First-principles data

Calculations on HfSn2GeO8 (P2/m) with LDA+U yield a directional harmonic mean hole mass ⟨1/m$_{h}$*⟩⁻¹ of 1.703 m₀. With PBEsol, we obtain for Ba$_{3}$PbTi$_{2}$O$_{9}$ (P4mm, tetragonal) (under 15 GPa) a directional harmonic mean hole mass ⟨1/m$_{h}$*⟩⁻¹ of 0.519 m₀. Calculations on tetragonal PbTiO3 (P4mm) (-1.5% uniaxial strain along [110]) with PBE yield a directional harmonic mean hole mass ⟨1/m$_{h}$*⟩⁻¹ of 0.597 m₀, an energy difference ΔE with respect to the unstrained lattice of 1.708 meV atom⁻¹ and a stress along the uniaxial loading direction (positive for tension) of -2.577 GPa. With PBE, we obtain for BaSrTi$_{2}$O$_{6}$ (P4/mmm, tetragonal) ((100) in-plane biaxial strain of -2.4%) (remark: doubtful) a directional harmonic mean hole mass ⟨1/m$_{h}$*⟩⁻¹ of 1.162 m₀. With PBE, we obtain for LaYO$_{3}$ (P3m1, trigonal) ((0001) in-plane biaxial strain of -1.2%) (remark: doubtful) a directional harmonic mean hole mass ⟨1/m$_{h}$*⟩⁻¹ of 1.167 m₀. Calculations on Mg$_{2}$CdCaSe$_{4}$ (Cm, monoclinic) (with the lattice vectors of Mg$_{2}$CdCaS$_{4}$) with SCAN yield a directional harmonic mean hole mass ⟨1/m$_{h}$*⟩⁻¹ of 0.612 m₀. With PBEsol, we obtain for Li$_{2}$TaNbO$_{6}$ (R3, rhombohedral) (+2% (0001) biaxial strain, out-of-plane dimension fixed) a directional harmonic mean hole mass ⟨1/m$_{h}$*⟩⁻¹ of 2.019 m₀, an energy difference ΔE with respect to the unstrained lattice of 5.944 meV atom⁻¹ and a mean in-plane normal stress in the tension-positive convention of 4.868 GPa. Calculations on Ba$_{2}$TiSnO$_{6}$ (P4mm, tetragonal) ((001) in-plane biaxial strain of +0.5%) with PBE (remark: doubtful) yield a directional harmonic mean hole mass ⟨1/m$_{h}$*⟩⁻¹ of 1.132 m₀. With revPBE, we obtain for MgZn$_{2}$O$_{3}$ (Cm, monoclinic) (+2% [010] uniaxial strain) a directional harmonic mean hole mass ⟨1/m$_{h}$*⟩⁻¹ of 0.726 m₀. With PBE+D3(BJ), we obtain for Pb$_{2}$ZrGeO$_{6}$ (I4mm, tetragonal) (Amm2 chemical order, 100% hetero-pairs) (remark: doubtful) a directional harmonic mean hole mass ⟨1/m$_{h}$*⟩⁻¹ of 0.503 m₀. Calculations on Pb$_{2}$HfTiO$_{6}$ (P4/mmm, tetragonal) (under 3 GPa) with mBJ yield a directional harmonic mean hole mass ⟨1/m$_{h}$*⟩⁻¹ of 0.543 m₀. With PBE, we obtain for LiAlTi$_{2}$O$_{6}$ (P4/mmm, tetragonal) (remark: doubtful) a directional harmonic mean hole mass ⟨1/m$_{h}$*⟩⁻¹ of 1.686 m₀.